DFT results

Calculations on rock-salt hafnium carbide (001) in #225 (14.0 Å film) with RPBE yield a density of states within about 0.2 eV of the Fermi level of 0.145 states/eV per atom. Calculations on PtHfSi₂ (010) in #26 (20.4 Å film) with r²SCAN yield a density of states within about 0.2 eV of the Fermi level of 0.495 states/eV per atom. Calculations on CdPd₂La₂ (101) in #127 (5.3 Å film) with r2SCAN+rVV10 (remark: doubtful) yield a density of states within about 0.2 eV of the Fermi level of 0.660 states/eV per atom. Calculations on Cd₃Sc (0001) in #194 (4.8 Å film) with r²SCAN yield a density of states within about 0.2 eV of the Fermi level of 1.106 states/eV per atom. Calculations on BiPb (001) in #225 (6.4 Å film) with WC (remark: doubtful) yield a density of states within about 0.2 eV of the Fermi level of 0.618 states/eV per atom. With GGA-PBEsol, we obtain for CrTiO₄ (100) in #31 (7.3 Å film) a density of states within about 0.2 eV of the Fermi level of 0.148 states/eV per atom, a spin polarisation near the Fermi level of 96.63 % and a largest spin moment on one atom of 2.038 μB. Calculations on MoW₃ (010) in #65 (8.9 Å film) with r²SCAN yield a density of states within about 0.2 eV of the Fermi level of 0.611 states/eV per atom. Calculations on WTa₂CN₂ (010) in #38 (7.3 Å film) with GGA-PBEsol yield a density of states within about 0.2 eV of the Fermi level of 0.493 states/eV per atom. With vdW-DF, we obtain for rock-salt titanium nitride a density of states within about 0.2 eV of the Fermi level of 0.417 states/eV per atom and a mean Fermi velocity of 7.059 10⁵ m/s. With LDA, we obtain for 2H-silver (101̄0) (12.4 Å film) (remark: doubtful) a density of states within about 0.2 eV of the Fermi level of 0.297 states/eV per atom. With RPBE, we obtain for the (100) surface of VIrO4 in Cmmm (12.6 Å film) a density of states within about 0.2 eV of the Fermi level of 0.766 states/eV per atom. With LDA, we obtain for pyrite-type nickel disulfide (001) in #205 (8.3 Å film) a density of states within about 0.2 eV of the Fermi level of 0.601 states/eV per atom.